Simulation summary

## amorphous SiO2 with 4.1×10¹⁴ OH/cm², reaction [C2H3O2]* + RuCpEt(CO)2 → [C2H3O2]Ru(C5H5)Et(CO)* + CO (RuCpEt(CO)2 = dicarbonyl(cyclopentadienyl)(ethyl)ruthenium) at a full inhibitor layer of acetic acid (bound by AcOH + OH* → C2H3O2* + H2O; 3.4 per nm²), less one molecule per cell,, slab cell with a surface area of 1.45 nm²
r²SCAN+rVV10 results
remark: an unconfirmed saddle; one patch of a glass that a learned potential made; the slab has a lower form
reacting Ru-O distance at the transition state: 2.14 Å
reacting Ru-C distance at the transition state: 2.27 Å

## Ru (0001), bare, reaction Hf(NMe2)4 → C8H23HfN4* + H* (by C-H scission; Hf(NMe2)4 = tetrakis(dimethylamido)hafnium) at a full inhibitor layer of benzenethiol (bound by PhSH → C6H5S* + ½ H2; 1.9 per nm²), less one molecule per cell,, A = 1.57 nm², P = 10 Pa
transition-state theory on r²SCAN+rVV10 results
remark: not checked against measurements; assumes that the H is carried off; with estimated vibrations
log10 of the net rate per site in s⁻¹, ignoring competing reactions (150 °C): 4.1
log10 of the net rate per site in s⁻¹, ignoring competing reactions (250 °C): 4.1
log10 of the net rate per site in s⁻¹, ignoring competing reactions (350 °C): 4.0